Simulation summary

## Cs2MoI6 (space group P-3m1)
AM05 results
remark: doubtful: it includes the strain energy of another functional's geometry
formation energy per atom: -0.8 eV per atom

## Al2SeS (space group Cmme), 2 + 2 superlattice
DFT-r2SCAN results
formation energy per atom: -0.7 eV per atom

## Y4PTeSe2 (space group P2/m)
DFT-r2SCAN results
formation energy per atom: -1.9 eV per atom

## BiSbTe2Se2 (space group Cm), (1+1) SL
PET-MAD-S 1.6 (machine-learned potential) results
formation energy per atom: -0.2 eV per atom